Simulation summary

Task: estimate the r2SCAN+rVV10 result for C28H24HgN2O2S2 (P-1).
Answer: electrons per atom (filled shells, N 2p) 3.6, band centre from the valence band top (filled shells, N 2p) -5.55 eV, electrons per atom (filled shells, H 1s) 0.7, band centre from the valence band top (filled shells, H 1s) -5.95 eV, electrons per atom (filled shells, Hg 5d) 9.9 and band centre from the valence band top (filled shells, Hg 5d) -6.08 eV

Q: What does DFT-r2SCAN give for BiMgIrO6 (P-31c)?
A: The electrons per atom (filled shells, O 2p) is 4.9 and the band centre from the valence band top (filled shells, O 2p) is -3.32 eV.

Q: What does DFT-r2SCAN give for tetragonal V5W2Mo (I4/mmm)?
A: The electrons per atom (filled shells, V 3d) is 3.9, the band centre from the Fermi level (filled shells, V 3d) is -1.50 eV, the electrons per atom (filled shells, W 5d) is 5.1, the band centre from the Fermi level (filled shells, W 5d) is -2.23 eV, the electrons per atom (filled shells, Mo 4d) is 5.4 and the band centre from the Fermi level (filled shells, Mo 4d) is -2.09 eV.

Q: What does DFT-r2SCAN give for hexagonal BaPtS3 (P63/mmc)?
A: The electrons per atom (filled shells, Ba 5p) is 6.0, the band centre from the valence band top (filled shells, Ba 5p) is -12.85 eV, the electrons per atom (filled shells, Pt 5d) is 8.2, the band centre from the valence band top (filled shells, Pt 5d) is -3.89 eV, the electrons per atom (filled shells, S 3p) is 4.8 and the band centre from the valence band top (filled shells, S 3p) is -2.58 eV.

Task: estimate the DFT-r2SCAN result for hexagonal Na3As (P63/mmc).
Answer: electrons per atom (filled shells, As 4s) 1.8, band centre from the valence band top (filled shells, As 4s) -9.01 eV, electrons per atom (filled shells, As 4p) 4.8 and band centre from the valence band top (filled shells, As 4p) -0.85 eV

Q: What does DFT-r2SCAN give for orthorhombic ScNb2B4 (Immm)?
A: The electrons per atom (filled shells, Sc 3d) is 1.9, the band centre from the Fermi level (filled shells, Sc 3d) is -2.82 eV, the electrons per atom (filled shells, Nb 4d) is 4.0, the band centre from the Fermi level (filled shells, Nb 4d) is -2.66 eV, the electrons per atom (filled shells, B 2p) is 2.5 and the band centre from the Fermi level (filled shells, B 2p) is -3.89 eV.

Task: estimate the r2SCAN+rVV10 result for hexagonal Cs2KP (P63/mmc).
Answer: electrons per atom (filled shells, Cs 5p) 5.9, band centre from the valence band top (filled shells, Cs 5p) -9.94 eV, electrons per atom (filled shells, K 3p) 6.0, band centre from the valence band top (filled shells, K 3p) -14.91 eV, electrons per atom (filled shells, P 3p) 4.8 and band centre from the valence band top (filled shells, P 3p) -0.37 eV

Q: What does DFT-r2SCAN give for cubic Si(CN2)2 (Pn-3m)?
A: The electrons per atom (filled shells, Si 3p) is 1.3, the band centre from the valence band top (filled shells, Si 3p) is -7.65 eV, the electrons per atom (filled shells, C 2p) is 1.9, the band centre from the valence band top (filled shells, C 2p) is -4.79 eV, the electrons per atom (filled shells, N 2p) is 4.2 and the band centre from the valence band top (filled shells, N 2p) is -4.00 eV.

Q: What does r2SCAN+rVV10 give for C14H9F5N2O2 (P21)?
A: The electrons per atom (filled shells, C 2p) is 2.5, the band centre from the valence band top (filled shells, C 2p) is -4.87 eV, the electrons per atom (filled shells, H 1s) is 0.6, the band centre from the valence band top (filled shells, H 1s) is -5.91 eV, the electrons per atom (filled shells, O 2p) is 4.7 and the band centre from the valence band top (filled shells, O 2p) is -2.40 eV.

Task: estimate the DFT-r2SCAN result for tetragonal ordered Ta0.5Nb0.5Sn2 (I4/mcm).
Answer: electrons per atom (filled shells, Ta 5d) 4.0, band centre from the Fermi level (filled shells, Ta 5d) -2.01 eV, electrons per atom (filled shells, Nb 4d) 4.5, band centre from the Fermi level (filled shells, Nb 4d) -2.01 eV, electrons per atom (filled shells, Sn 5s) 1.4 and band centre from the Fermi level (filled shells, Sn 5s) -7.23 eV

Task: estimate the DFT-r2SCAN result for trigonal KTaMoO6 (P3).
Answer: electrons per atom (filled shells, O 2p) 4.8 and band centre from the valence band top (filled shells, O 2p) -1.80 eV

Q: What does DFT-r2SCAN give for monoclinic Sr4PdAg (C2/c)?
A: The electrons per atom (filled shells, Pd 4d) is 9.7, the band centre from the Fermi level (filled shells, Pd 4d) is -2.83 eV, the electrons per atom (filled shells, Ag 4d) is 9.9 and the band centre from the Fermi level (filled shells, Ag 4d) is -4.98 eV.

Q: What does r2SCAN+U give for Na2NiPtO4 (P2/m)?
A: The electrons per atom (filled shells, Ni 3d) is 8.2, the band centre from the valence band top (filled shells, Ni 3d) is -3.06 eV, the electrons per atom (filled shells, Pt 5d) is 7.7, the band centre from the valence band top (filled shells, Pt 5d) is -4.29 eV, the electrons per atom (filled shells, O 2p) is 5.1 and the band centre from the valence band top (filled shells, O 2p) is -3.83 eV.

Q: What does r2SCAN+rVV10 give for trigonal Ba3Te2S (P-3m1)?
A: The electrons per atom (filled shells, S 3p) is 5.5 and the band centre from the valence band top (filled shells, S 3p) is -1.50 eV.

Q: What does r2SCAN+rVV10 give for C4H14Br2N2 (P21/c)?
A: The electrons per atom (filled shells, Br 4p) is 5.7 and the band centre from the valence band top (filled shells, Br 4p) is -0.46 eV.

Q: What does DFT-r2SCAN give for rhombohedral BaPtAl4Ge2 (R-3m)?
A: The electrons per atom (filled shells, Ba 5p) is 5.9, the band centre from the Fermi level (filled shells, Ba 5p) is -13.62 eV, the electrons per atom (filled shells, Pt 5d) is 9.1, the band centre from the Fermi level (filled shells, Pt 5d) is -4.39 eV, the electrons per atom (filled shells, Al 3p) is 2.0 and the band centre from the Fermi level (filled shells, Al 3p) is -3.86 eV.

Q: What does r2SCAN+rVV10 give for trigonal Rb6OTe2 (P-3m1)?
A: The electrons per atom (filled shells, Rb 4p) is 6.0, the band centre from the valence band top (filled shells, Rb 4p) is -11.19 eV, the electrons per atom (filled shells, O 2p) is 5.4, the band centre from the valence band top (filled shells, O 2p) is -0.11 eV, the electrons per atom (filled shells, Te 5s) is 1.8 and the band centre from the valence band top (filled shells, Te 5s) is -9.11 eV.

Task: estimate the r2SCAN+rVV10 result for monoclinic C8H10BaN2O7 (C2/c).
Answer: electrons per atom (filled shells, Ba 5p) 6.0, band centre from the valence band top (filled shells, Ba 5p) -10.31 eV, electrons per atom (filled shells, C 2p) 2.3, band centre from the valence band top (filled shells, C 2p) -5.90 eV, electrons per atom (filled shells, O 2p) 4.8 and band centre from the valence band top (filled shells, O 2p) -3.05 eV

Q: What does r2SCAN+rVV10 give for orthorhombic LiEuPSe4 (Ama2)?
A: The electrons per atom (filled shells, Eu 5d) is 1.4, the electrons per atom (filled shells, Eu 4f) is 6.9, the band centre from the valence band top (filled shells, Eu 4f) is -0.10 eV, the electrons per atom (filled shells, P 3p) is 2.9, the electrons per atom (filled shells, Se 4p) is 4.5 and the band centre from the valence band top (filled shells, Se 4p) is -3.57 eV.

Task: estimate the DFT-r2SCAN result for tetragonal ZnInAlS4 (I-4).
Answer: electrons per atom (filled shells, S 3p) 4.8 and band centre from the valence band top (filled shells, S 3p) -1.96 eV

Task: estimate the DFT-r2SCAN result for orthorhombic Ca4Pt3Cu (Pmm2).
Answer: electrons per atom (filled shells, Pt 5d) 9.5, band centre from the Fermi level (filled shells, Pt 5d) -2.75 eV, electrons per atom (filled shells, Cu 3d) 9.9 and band centre from the Fermi level (filled shells, Cu 3d) -2.84 eV

Task: estimate the DFT-r2SCAN result for hexagonal Zr4BiSbAs2 (P-6m2).
Answer: electrons per atom (filled shells, Zr 4d) 3.1, band centre from the Fermi level (filled shells, Zr 4d) -2.62 eV, electrons per atom (filled shells, Bi 6s) 1.6, band centre from the Fermi level (filled shells, Bi 6s) -11.25 eV, electrons per atom (filled shells, Bi 6p) 3.6 and band centre from the Fermi level (filled shells, Bi 6p) -2.84 eV

Task: estimate the DFT-r2SCAN result for trigonal Ti8In2C3N3 (P-3m1).
Answer: electrons per atom (filled shells, Ti 3d) 2.7, band centre from the Fermi level (filled shells, Ti 3d) -2.99 eV, electrons per atom (filled shells, In 5s) 1.1, band centre from the Fermi level (filled shells, In 5s) -5.76 eV, electrons per atom (filled shells, In 5p) 2.3 and band centre from the Fermi level (filled shells, In 5p) -3.13 eV

Q: What does r2SCAN+rVV10 give for Ba12FeSi3S20 (Pm)?
A: The electrons per atom (filled shells, Ba 5p) is 6.0, the band centre from the valence band top (filled shells, Ba 5p) is -12.20 eV, the electrons per atom (filled shells, Fe 3d) is 6.3, the band centre from the valence band top (filled shells, Fe 3d) is -3.70 eV, the electrons per atom (filled shells, Si 3p) is 2.3 and the electrons per atom (filled shells, S 3p) is 5.1.